[DD-PBE0 on HSE06 geometries] w-aluminum nitride, Li_Al center, charge -1, spin 1/2, about C3v symmetry, nucleus: Al with 4 N at 1.85 to 1.91 Å, 4.92 Å from the atom with the most spin, mean of 3 alike (remark: the isotropic part lacks core polarization): isotropic ²⁷Al hyperfine coupling a = 1.22 MHz, axial ²⁷Al hyperfine coupling b (A∥ = a + 2b) = 0.62 MHz
[PBEsol on HSE06 geometries] alpha-alumina, Ta_Al center, charge -3, spin 1/2, about C1 symmetry, nucleus: Al with 4 O at 1.80 to 2.12 Å, 2.67 Å from the atom with the most spin (remark: this charge is never the stable one; the isotropic part lacks core polarization): isotropic ²⁷Al hyperfine coupling a = 35.5 MHz, axial ²⁷Al hyperfine coupling b (A∥ = a + 2b) = 6.66 MHz